## reaction Rh(acac)(cod)* → Rh(cod)* + acac* on Rh(211) precovered with 5.6 Al per nm², 1.78 nm² cell, acac: acetylacetonate, cod: 1,5-cyclooctadiene
harmonic transition-state theory on r2SCAN+rVV10//rev-vdW-DF2 results
remark: the same calculation in rev-vdW-DF2 missed its lab check on clean surfaces' barriers; no saddle was found on the path; the slab's lower magnetic state isn't used; may be too fast, as any rise to the separated fragments isn't counted
log10 of the reaction probability per collision from the gas (300 °C): 0.0

## step (CH3)2NNH2* → CH3N(CH2)NH2* + H* on TMM-precovered Ru(0001) (2.9 TMM/nm²), 1.02 nm² cell, tmm: trimethylenemethane
harmonic transition-state theory on RPBE//rev-vdW-DF2 results
remark: the barrier may be too high, as the path starts above the reactants' lowest state; may be too fast, as any rise to the separated fragments isn't counted
log10 of the reaction probability per collision from the gas (300 °C, if the layer doesn't block it): -29.3